First-principles data

* Ge4 Ir1 Ni2 (R-3m): r²SCAN+rVV10 cell volume per atom 15.0 Å3/atom
* ordered W0.375Mo0.625 (P4mm), on the lattice of Ta3Mo5: GGA-PBEsol phonon-limited basal-plane resistivity at 300 K 6.898 uOhm cm, 300 K lattice-scattering resistivity along c 8.479 uOhm cm, electron-phonon coupling parameter 0.384, electronic mean free path at T = 300 K 11.72 nm
* Ge4 Si3 Sn5 (P3m1): GGA-PBEsol single-crystal elastic constant C44 26.35 GPa, polycrystalline Poisson's ratio ν (Hill average) 0.281, H_V (empirical estimate) 4.389 GPa, longitudinal sound speed in the polycrystalline material 4.359 km s⁻¹, S-wave velocity of the polycrystalline material 2.404 km s⁻¹, Θ_D (elastic) 267.1 K
* CsCaAt3 (P63/mmc): PET-MAD-S 1.6 (machine-learned potential) polycrystalline shear modulus in the Voigt-Reuss-Hill approximation 6.24 GPa, VRH Young's modulus 15.34 GPa, single-crystal elastic constant C11 19.93 GPa, single-crystal elastic constant C12 5.20 GPa, single-crystal elastic constant C13 2.91 GPa, single-crystal elastic constant C33 22.87 GPa
* CdZn3S3Te (Cm): HSE06 softest optical mode frequency at q = 0 (negative if unstable) 35.96 cm-1
* MgCdSeS (Pmm2), -2.25% biaxial strain in the (001) plane: GGA-PBEsol calculated E_g^dir 0.842 eV
* RbScTe2 (P63/mmc): r²SCAN+D3(BJ) formation energy -1.49 eV atom⁻¹
* C1 N2 Zr4 (I-4m2): HSE06 formation energy -1.37 eV atom⁻¹
* Ag2 Se4 Zn1 (I41/a): r²SCAN softest optical mode frequency at q = 0 (negative if unstable) -33.36 cm-1
* As1 Br3 Ca3 (Pm-3m): r²SCAN (remark: without LO-TO splitting) highest phonon wavenumber at q = 0 (without LO–TO splitting) 197 cm-1
* As1 Cs1 K1 Na1 (P-3m1): HSE06 cell volume per atom 37.7 Å3/atom
* Cd1 Li1 Na1 O2 (C2/m), +2.25% biaxial strain in the (001) plane, other dimensions held: GW (G₀W₀@r²SCAN) calculated E_g^dir 2.530 eV